Computed values

* Al2 Cu1 Yb1 (space group C2/m), Zr$_{Yb}$ (20-fold site), 1 out of 9: DFT (r2SCAN) lattice constant a 9.329 Å, lattice constant b 5.390 Å, lattice constant c 8.910 Å, mean distance from the doped site to its 20 nearest neighbours 3.272 Å, change in volume per atom -1.282 %
* Mn1 P2 Ti6 (space group P31m), Hf$_{Ti}$ (12-fold site), 1 out of 18: DFT (r2SCAN) (remark: doubtful: the cells may differ in a second way, such as a distortion that only some of them made, so their differences needn't come from the stated change) lattice constant a 6.814 Å, lattice constant c 3.340 Å, mean distance from the doped site to its 12 nearest neighbours 2.850 Å, change in volume per atom 1.708 %
* Al1 In3 Sb4 (space group R3m), Te$_{Sb}$ (site 4 of 4), 1 out of 16: DFT (r2SCAN) lattice constant a 4.591 Å, lattice constant c 44.91 Å, mean distance from the doped site to its 4 nearest neighbours 2.939 Å, change in volume per atom 1.331 %
* Au1 Ca2 Pt1 (space group Amm2), Ni$_{Pt}$, 1 out of 6: DFT (r2SCAN) lattice constant a 4.428 Å, lattice constant b 4.003 Å, lattice constant c 10.78 Å, mean distance from the doped site to its 9 nearest neighbours 2.981 Å, change in volume per atom -0.082 %
* Al1 Ga5 Sb6 (space group Pm): DFT (r2SCAN) lattice constant a 7.523 Å, lattice constant b 4.344 Å, lattice constant c 10.62 Å
* rock-salt SnSe (space group Fm$\bar{3}$m), Ta$_{Sn}$, 1 out of 16: DFT (r2SCAN) lattice constant a 5.989 Å, mean distance from the doped site to its 6 nearest neighbours 2.708 Å, change in volume per atom -1.623 %
* Ge1 Li2 O5 V1 (space group P4/nmm), Mg$_{Li}$, dopant: Mg, 25%: DFT (r2SCAN) lattice constant a 6.588 Å, lattice constant c 4.504 Å, mean distance from the doped site to its 4 nearest neighbours 2.043 Å, change in volume per atom 2.381 %
* S3 Sc2, Bi$_{S}$ (3-fold site) in a sheet, 1 out of 21: DFT (r2SCAN) lattice constant a 3.738 Å, height between the outermost atoms 6.606 Å, mean distance from the doped site to its 3 nearest neighbours 2.987 Å, change in area per atom 0.175 %
* W2MoAl (space group P42/mmc), In substituting for Al, 1 in 8: DFT (r2SCAN) lattice constant a 5.004 Å, lattice constant c 4.938 Å, mean distance from the doped site to its 12 nearest neighbours 2.833 Å, change in volume per atom 1.098 %
* Rh2 Sn1 Y1 (space group I4/mmm), In$_{Sn}$, 1 out of 8: DFT (r2SCAN) lattice constant a 4.510 Å, lattice constant c 7.077 Å, mean distance from the doped site to its 14 nearest neighbours 3.062 Å, change in volume per atom -0.011 %
* Hg3 Se4 Te2 Zn3 (space group Cm): hybrid DFT (HSE06) lattice constant a 15.88 Å, lattice constant b 4.303 Å, lattice constant c 10.26 Å
* As2 Hg1 (space group P$\bar{3}$m1): DFT (PBEsol) lattice constant a 3.702 Å, lattice constant c 5.619 Å
* Tl2CdGeSe4 (space group I-42m): hybrid DFT (HSE06) lattice constant a 8.154 Å, lattice constant c 6.805 Å, density 6.678 g/cm³, mean distance to the nearest neighbour 2.670 Å, mean distance from Tl to its 10 nearest neighbours 3.483 Å [experiment: a = 8.014, c = 6.723 Å (tetragonal), density = 6.995 g/cm³ (tetragonal, calculated from X-ray lattice parameters)]
* Hf1 Sb2 (space group I4/mcm): DFT (r2SCAN) lattice constant a 6.811 Å, lattice constant c 6.178 Å
* Ni3 Ru7 (space group P$\bar{6}$m2), Pt$_{Ru}$ (site 4 of 4), dopant: Pt, 4.76%: DFT (PBEsol) lattice constant a 2.665 Å, lattice constant c 20.60 Å, mean distance from the doped site to its 12 nearest neighbours 2.672 Å, change in volume per atom 0.482 %
* As1 Cs2 F6 Rb1 (space group Fm$\bar{3}$m), Pb$_{As}$, 1 out of 4: DFT (r2SCAN) lattice constant a 9.519 Å, mean distance from the doped site to its 6 nearest neighbours 2.210 Å, change in volume per atom 2.813 %
* L21 Co$_{2}$FeAl, W$_{Co}$, 1 out of 16: DFT (PBEsol) lattice constant a 5.658 Å, mean distance from the doped site to its 8 nearest neighbours 2.521 Å, change in volume per atom 1.692 %
* Ge4 Hf1 Sc1 (space group Amm2): DFT (r2SCAN) lattice constant a 3.755 Å, lattice constant b 3.811 Å, lattice constant c 15.15 Å, density 7.875 g/cm³, mean distance to the nearest neighbour 2.664 Å, shortest distance between two atoms 2.541 Å
* Al1 Ga2 Ir3 (space group P4/mmm), Sn$_{Ga}$, 1 out of 8: DFT (r2SCAN) lattice constant a 2.948 Å, lattice constant c 9.678 Å, mean distance from the doped site to its 8 nearest neighbours 2.718 Å, change in volume per atom 2.304 %
* Mn7 Zr6 (space group R$\bar{3}$m): DFT (PBEsol) lattice constant a 4.876 Å, lattice constant c 28.75 Å, density 7.842 g/cm³, mean distance to the nearest neighbour 2.607 Å, shortest distance between two atoms 2.425 Å
* Pd1 Te8 Ti1 Zr2 (space group Pm): r²SCAN+rVV10 lattice constant a 6.613 Å, lattice constant b 3.958 Å, lattice constant c 13.29 Å, density 6.481 g/cm³, mean distance to the nearest neighbour 2.763 Å, β of the conventional cell 90.43 °
* Na2TlBiI6 (space group R3): DFT (r2SCAN) lattice constant a 8.096 Å, lattice constant c 22.38 Å
* Sb1 Zn2 Zr1 (space group I$\bar{4}$m2): DFT (r2SCAN) lattice constant a 4.008 Å, lattice constant c 9.257 Å, density 7.677 g/cm³, mean distance to the nearest neighbour 2.834 Å, shortest distance between two atoms 2.834 Å
* Al1 B2 N3 (space group P$\bar{4}$m2), Si$_{B}$ (site 2 of 2), dopant: Si, 25%: DFT (r2SCAN) lattice constant a 2.784 Å, lattice constant c 12.20 Å, mean distance from the doped site to its 4 nearest neighbours 1.773 Å, change in volume per atom 8.469 %